DFT results

At the r2SCAN level, Sn_Si–N_O in α-quartz SiO2 (P3_221) (q = -1, point group C1) shows a nitrogen–silicon bond distance in the defect center of 1.639 Å and a net integrated spin magnetization of 0 Bohr magnetons.

At the HSE06 level, a V_In center in monoclinic InGaZnO4 (P2/m) (Ga and Zn ordered in rows, charge -1, spin 1, on the In site with 6 O at a mean 2.19 Å, about C2h symmetry, nucleus: Ga with 5 O at 1.86 to 2.21 Å, 3.97 Å from the atom with the most spin, mean of 4 alike) (remark: this charge is never the stable one; the isotropic part lacks core polarization) shows a gallium-69 contact hyperfine constant of -1.84 MHz and a b(⁶⁹Ga) (axial hf term, A∥ = a + 2b) of 0.15 MHz.